{"formula": "O_i in a-InGaZnO4 (quench rate 270 K/ps)", "case": "at a site where it rests at charge 0 as a peroxide ion, with O bonded to Ga at 1.98 Å, Ga at 2.12 Å, and O bonded to In at 2.09 Å, In at 2.22 Å, Fermi level at the conduction band minimum, against ½O2", "xc": "HISS", "remark": "a learned potential made the glass; not checked against measurements, and a related check on crystals missed; a single hole may be bound too weakly; one site in one model; a lower form of another sort isn't counted", "energy of formation for charge state -1 [eV]": -0.23}
{"formula": "Ta(CH3)NCl2_ad on N-term. ε-TaN(10-11)", "xc": "optB88-vdW//rev-vdW-DF2", "remark": "the same calculation in rev-vdW-DF2 missed its lab check", "E_form (ref. Ta(s), CH4(g), HCl(g), NH3(g), H2(g)) [eV]": -5.57}
{"formula": "H adatom on Ir(211) precovered with 3.7 O atoms per nm²", "case": "1.09 nm² cell", "xc": "r2SCAN+rVV10//rev-vdW-DF2", "remark": "the same calculation in rev-vdW-DF2 missed its lab check on clean surfaces", "formation energy w.r.t. H2 gas [eV]": -0.56, "ΔΔE_ads vs. clean surface (positive = weaker binding) [eV]": 0.36}
{"formula": "Ti(N(CH3)2)2(C2H4)Cl adsorbed on Al-terminated Al3Ti(110)", "xc": "RPBE//rev-vdW-DF2", "remark": "the same calculation in rev-vdW-DF2 missed its lab check", "E_form (ref. Ti(s), CH4(g), NH3(g), HCl(g), H2(g)) [eV]": 4.78}
{"formula": "F_O defect in a-In-Ga-Zn-O with a cation ratio of In:Ga:Zn = 1:2:1", "case": "at an O site originally bonded to Zn at 1.99 Å, In at 2.16 Å, Ga at 2.18 Å, In at 2.23 Å, Fermi level at the conduction band minimum, against ½F2 and ½O2", "xc": "r2SCAN", "remark": "a learned potential made the glass; not checked against measurements; one site in one model; includes a lasting rearrangement of the glass", "energy of formation for charge state -1 [eV]": 0.19}
{"formula": "CHCHCC adsorbed on the Cu (111) facet", "xc": "rev-vdW-DF2", "remark": "this method missed its lab check", "formation energy ΔEf with respect to gaseous CH4 and H2 [eV]": 6.82}
{"formula": "BH2 on the (110) surface of molybdenum precovered with 1.7 (CH3)3CN species per nm²", "case": "1.75 nm² cell", "xc": "RPBE//rev-vdW-DF2", "remark": "the same calculation in rev-vdW-DF2 missed its lab check on clean surfaces", "formation energy ΔEf with respect to gaseous BH3 and H2 [eV]": -2.12}
{"formula": "ZnCl adsorbed on Ni(111)", "xc": "rev-vdW-DF2", "remark": "this method missed its lab check", "formation energy w.r.t. Zn(s) + HCl(g) + H2(g) [eV]": -1.57}
{"formula": "CH3C(CH)CH3 adsorbed on Al-terminated γ-TiAl(110)", "xc": "optB88-vdW//rev-vdW-DF2", "remark": "the same calculation in rev-vdW-DF2 missed its lab check", "formation energy ΔEf with respect to gaseous CH4 and H2 [eV]": 3.00}
{"formula": "CH3C(C)OH adsorbed on Rh(211)", "xc": "r2SCAN+rVV10//rev-vdW-DF2", "remark": "the same calculation in rev-vdW-DF2 missed its lab check; the slab's lower magnetic state isn't used", "formation energy w.r.t. CH4(g) + H2O(g) + H2(g) [eV]": 2.51}
{"formula": "SiH(CH3)2 adsorbed on the Co (0001) facet", "xc": "RPBE//rev-vdW-DF2", "remark": "the same calculation in rev-vdW-DF2 missed its lab check", "formation energy w.r.t. CH4(g) + SiH4(g) + H2(g) [eV]": 0.10}
{"formula": "O_i defect in amorphous Ga-Zn oxide, cation ratio Ga:Zn = 1:1", "case": "at a site where it rests at charge 0 as a peroxide ion, with O bonded to Ga at 1.94 Å, Zn at 2.05 Å, Zn at 2.06 Å, and O bonded to Zn at 1.95 Å, Zn at 2.33 Å, Zn at 2.41 Å, Fermi level at the conduction band minimum, against ½O2", "xc": "HISS", "remark": "a learned potential made the glass; not checked against measurements, and a related check on crystals missed; a single hole may be bound too weakly; one site in one model", "energy of formation for charge state -1 [eV]": -0.53}
{"formula": "SiBrCl2 adsorbate on NbSi2(10-12), Si-terminated", "xc": "optB88-vdW//rev-vdW-DF2", "remark": "the same calculation in rev-vdW-DF2 missed its lab check", "formation energy referenced to gas-phase HCl, SiH4, HBr and H2 [eV]": -3.47}
{"formula": "cyclo[CCCHCHCH] adsorbed on Sc/Si-terminated ScSi(010) (axes c < a < b)", "xc": "RPBE//rev-vdW-DF2", "remark": "the same calculation in rev-vdW-DF2 missed its lab check", "formation energy ΔEf with respect to gaseous CH4 and H2 [eV]": 6.79}
{"formula": "Ru(cyclo[CH2CHCHCHCHCH])(CO)3 adsorbed on Ru(0001) precovered with 10.1 O per nm²", "case": "1.59 nm² cell", "xc": "r2SCAN+rVV10//rev-vdW-DF2", "remark": "the same calculation in rev-vdW-DF2 missed its lab check on clean surfaces", "formation energy relative to Ru(s), CH4(g), H2O(g) and H2(g) [eV]": 12.31}
{"formula": "H_i near the a-HfO2/1L-MoS2 interface", "case": "0.2 Å into the amorphous HfO2 from interface 1, bonded to 1 O at charge +1, bonded to 1 Hf at charge -1, Fermi level at the VBM of monolayer MoS2, against H2 molecules", "xc": "HSE06+D3(BJ)", "remark": "one site in one model; not checked against measurements", "formation energy for a defect charge of +1 [eV]": -2.65, "formation energy for a defect charge of -1 [eV]": 2.80}
{"formula": "W((CH3)3CN)2(CH3NCH2)(N(CH3)2) adsorbed on Si-terminated tetragonal WSi2(112)", "xc": "rev-vdW-DF2", "remark": "this method missed its lab check", "formation energy relative to W(s), CH4(g), NH3(g) and H2(g) [eV]": 7.50}
{"formula": "one H sitting in an O vacancy of amorphous In-Ga oxide having In:Ga = 3:1", "case": "mean over 6 sites with 4 In around the site, Fermi level at the conduction band minimum, against ½O2 and ½H2", "xc": "HSE06", "remark": "a learned potential made the glass; not checked against measurements", "energy of formation for charge state +1 [eV]": 2.69}
{"formula": "Ti(cyclo[CCHCHCHCH])Cp adsorbed on Si-terminated C54-TiSi2(111)", "xc": "optB88-vdW//rev-vdW-DF2", "remark": "the same calculation in rev-vdW-DF2 missed its lab check", "formation energy w.r.t. Ti(s) + CH4(g) + H2(g) [eV]": 8.75}
{"formula": "cyclo[CH(SiI)CHCHCHCH] adsorbed on Si-terminated IrSi(011) (axes b < a < c)", "xc": "optB88-vdW//rev-vdW-DF2", "remark": "the same calculation in rev-vdW-DF2 missed its lab check", "formation energy referenced to gas-phase HI, SiH4, CH4 and H2 [eV]": 2.73}
{"formula": "one N atom replacing one O atom in amorphous In-Zn oxide (In:Zn atomic ratio 1:2)", "case": "at an O site originally bonded to In at 2.11 Å, In at 2.13 Å, In at 2.26 Å, In at 2.32 Å, Fermi level at the conduction band minimum, against ½N2 and ½O2", "xc": "r2SCAN", "remark": "a learned potential made the glass; not checked against measurements, and a related check on crystals missed; one site in one model", "energy of formation for charge state -1 [eV]": 4.06}
{"formula": "O_i defect in amorphous In-Zn oxide, cation ratio In:Zn = 5:1", "case": "at a site where it rests at charge 0 as a peroxide ion, with O bonded to In at 2.19 Å, In at 2.20 Å, In at 2.64 Å, and O bonded to In at 2.13 Å, In at 2.29 Å, Fermi level at the conduction band minimum, against ½O2", "xc": "HISS", "remark": "a learned potential made the glass; not checked against measurements, and a related check on crystals missed; a single hole may be bound too weakly; one site in one model", "energy of formation for charge state -1 [eV]": 0.36}
{"formula": "one F atom replacing one O atom in amorphous In-Ga oxide (In:Ga atomic ratio 1:5)", "case": "at an O site originally bonded to Ga at 1.83 Å, Ga at 1.85 Å, In at 2.13 Å, Fermi level at the conduction band minimum, against ½F2 and ½O2", "xc": "HSE06", "remark": "a learned potential made the glass; not checked against measurements; one site in one model", "energy of formation for charge state +1 [eV]": 0.34}
{"formula": "SiHCl adsorbed on Si-terminated tetragonal MoSi2(112)", "xc": "r2SCAN+rVV10//rev-vdW-DF2", "remark": "the same calculation in rev-vdW-DF2 missed its lab check", "formation energy w.r.t. SiH4(g) + HCl(g) + H2(g) [eV]": -1.57}
{"formula": "CH3C(C)CH* on Al/Co-terminated CoAl(110)", "xc": "optB88-vdW//rev-vdW-DF2", "remark": "the same calculation in rev-vdW-DF2 missed its lab check", "formation energy ΔEf with respect to gaseous CH4 and H2 [eV]": 4.13}
{"formula": "molecule of H2 occupying an interstice in an amorphous oxide of Ga and Zn in the atomic ratio 1:5", "case": "mean over sites beside voids, Fermi level at the conduction band minimum, against H2 gas", "xc": "HSE06", "remark": "a learned potential made the glass; not checked against measurements", "energy to form the defect with net charge 0 and H2 intact [eV]": 0.17}
{"formula": "Cp adsorbed on N/Ti-terminated TiN(100)", "xc": "RPBE//rev-vdW-DF2", "remark": "the same calculation in rev-vdW-DF2 missed its lab check", "formation energy ΔEf with respect to gaseous CH4 and H2 [eV]": 6.36}
{"formula": "ScCl(ads) on (Al,Sc)-terminated Al3Sc(111) with preadsorbed Al (13.8 nm⁻²)", "case": "1.16 nm² cell", "xc": "RPBE//rev-vdW-DF2", "remark": "the same calculation in rev-vdW-DF2 missed its lab check on clean surfaces", "formation energy w.r.t. Sc(s) + HCl(g) + H2(g) [eV]": -1.81, "ΔΔE_ads vs. clean surface (positive = weaker binding) [eV]": 0.17}
{"formula": "atomic H adsorbed on Al-terminated θ-CuAl2(001) precovered with 4.1 C2H5 per nm²", "case": "1.46 nm² cell", "xc": "rev-vdW-DF2", "remark": "this method missed its lab check on clean surfaces; the surface itself rearranges", "formation energy w.r.t. H2 gas [eV]": -0.16, "ΔΔE_ads vs. clean surface (positive = weaker binding) [eV]": -0.07}
{"formula": "one Cl atom replacing one O atom in amorphous In-Zn oxide (In:Zn atomic ratio 1:1)", "case": "mean over sites, Fermi level at the conduction band minimum, against ½Cl2 and ½O2", "xc": "DD-PBE0", "remark": "a learned potential made the glass; not checked against measurements; some sites trap no further electrons", "energy of formation for charge state +1 [eV]": 1.52}
{"formula": "O_i defect in amorphous In-Zn oxide, cation ratio In:Zn = 1:3", "case": "at a site where it rests at charge 0 as a peroxide ion, with O bonded to Zn at 2.00 Å, Zn at 2.08 Å, Zn at 2.22 Å, and O bonded to Zn at 2.04 Å, In at 2.13 Å, Zn at 2.13 Å, Fermi level at the conduction band minimum, against ½O2", "xc": "HSE06", "remark": "a learned potential made the glass; not checked against measurements, and a related check on crystals missed; a single hole may be bound too weakly; one site in one model; a lower form of another sort isn't counted", "energy of formation for charge state -1 [eV]": 0.68}
{"formula": "molecular O2 interstitial defect in a-Ga2O3", "case": "mean over sites beside voids, Fermi level at the conduction band minimum, against O2 gas", "xc": "r2SCAN", "remark": "a learned potential made the glass; not checked against measurements, and a related check on crystals missed; without dispersion", "energy of formation for charge state 0 [eV]": 0.53, "energy of formation for charge state -1 [eV]": -0.14, "energy of formation for charge state -2 [eV]": -1.07}